Calculated properties

formula & space group & case & functional & nearest-neighbour Zr–Se distance, charge state +2 [angstrom] & Zr displacement from the ideal lattice site, charge state +2 [angstrom] & nearest-neighbour Zr–Se distance, charge state +1 [angstrom] & Zr displacement from the ideal lattice site, charge state +1 [angstrom] & nearest-neighbour Zr–Se distance, charge state 0 [angstrom] & Zr displacement from the ideal lattice site, charge state 0 [angstrom] \\
\hline
ordered Mg₀.₅Zn₀.₅Se & No. 115 & Zr-on-Zn substitution, alloy with an ordered atomic arrangement & HSE & 2.54 & 0.01 & 2.60 & 0.01 & 2.66 & 0.01 \\